Simulation summary

Task: estimate the PET-OMat-S (machine-learned potential) result for MgYCu2Si2 (P-3m1).
Answer: wavenumber of the lowest-lying optical phonon at the Brillouin zone centre (negative if imaginary) 90.97 1/cm

Q: What does HSE03 give for RbCs4AuP2 (R-3m)?
A: The wavenumber of the lowest-lying optical phonon at the Brillouin zone centre (negative if imaginary) is 26.56 1/cm.

Q: What does DFT-PBEsol give for MnNiGa (P63/mmc)?
A: The wavenumber of the lowest-lying optical phonon at the Brillouin zone centre (negative if imaginary) is 65.76 1/cm.

Task: estimate the DFT-PBEsol result for In4PN2Sb (P-4m2).
Answer: wavenumber of the lowest-lying optical phonon at the Brillouin zone centre (negative if imaginary) 31.27 1/cm

Q: What does PET-OMAD-S (machine-learned potential) give for YZnGa3 (I4mm)?
A: The wavenumber of the lowest-lying optical phonon at the Brillouin zone centre (negative if imaginary) is 32.71 1/cm.

Task: estimate the DFT-r2SCAN result for Co3Si (P63/mmc) (under biaxial strain of +2% in the (10-10) plane).
Answer: wavenumber of the lowest-lying optical phonon at the Brillouin zone centre (negative if imaginary) 33.97 1/cm

Q: What does vdW-DF-cx give for D022 VAl3 (+6.75% shear deformation between [100] and [001])?
A: The wavenumber of the lowest-lying optical phonon at the Brillouin zone centre (negative if imaginary) is 216.1 1/cm.

Q: What does DFT-PBEsol give for MgPb3Sn2Te6 (C2/m)?
A: The wavenumber of the lowest-lying optical phonon at the Brillouin zone centre (negative if imaginary) is 28.81 1/cm.

Task: estimate the MACE-MPA-0 (machine-learned potential) result for NiSi2 (Fm-3m) (+3% uniaxial strain along [110]).
Answer: wavenumber of the lowest-lying optical phonon at the Brillouin zone centre (negative if imaginary) 241.4 1/cm

Q: What does DFT-PBEsol give for Cu2CdSiSTe2Se (Cm) (+1.2% shear deformation between [100] and [010])?
A: The wavenumber of the lowest-lying optical phonon at the Brillouin zone centre (negative if imaginary) is 40.61 1/cm.

Q: What does MACE-MPA-0 (machine-learned potential) give for ordered Mg0.4Zn0.6O (Cm) (using the Cd2Zn3O5 cell parameters)?
A: The wavenumber of the lowest-lying optical phonon at the Brillouin zone centre (negative if imaginary) is 99.40 1/cm.

Q: What does DFT-r2SCAN give for AcInSe2 (P21/m)?
A: The wavenumber of the lowest-lying optical phonon at the Brillouin zone centre (negative if imaginary) is 44.35 1/cm, the average high-frequency dielectric constant is 9.568 and the static refractive index n(0) averaged over directions is 3.093.

Task: estimate the vdW-DF3-opt1 result for zinc-blende InN (-4.5% (110) biaxial strain, out-of-plane dimension fixed).
Answer: wavenumber of the lowest-lying optical phonon at the Brillouin zone centre (negative if imaginary) 506.1 1/cm

Q: What does MACE-MPA-0 (machine-learned potential) give for Sr2IrCuC (P4/mmm)?
A: The wavenumber of the lowest-lying optical phonon at the Brillouin zone centre (negative if imaginary) is 46.44 1/cm.

Task: estimate the DFT-PBEsol result for CdHg2SnTe4 (I-4).
Answer: wavenumber of the lowest-lying optical phonon at the Brillouin zone centre (negative if imaginary) 15.56 1/cm

Task: estimate the DFT-r2SCAN result for Ba2LaTaO6 (C2/m) (at 5 GPa).
Answer: wavenumber of the lowest-lying optical phonon at the Brillouin zone centre (negative if imaginary) 69.66 1/cm